compound	space group	functional	bulk elastic modulus [GPa]
Sr₃PbSeS₃	P4/mmm	r²SCAN+rVV10	53
K3C4S	R-3m	r²SCAN+rVV10	36
HfTiN	Cmmm	r²SCAN	208
Na₂LiTaNb₂O₆	R3m	r²SCAN	166
SmAgBi2	P4/nmm	r²SCAN	63
W₆ReIr	Pm3̄	r²SCAN	334
ordered Cs₀.₅K₀.₅SnSb	P3m1	r²SCAN+rVV10	25
Li₃Cu	Pnma	r²SCAN	22
Bi(IO₃)(SO₄)	P2₁/c	r²SCAN+rVV10	64
CuAl₃Sb₂Te₂	P4̄m2	r²SCAN	56
TaVMo2	Fm-3m	r²SCAN	237
ordered Hf₀.₇₅Ti₀.₂₅N	R3̄m	r²SCAN	277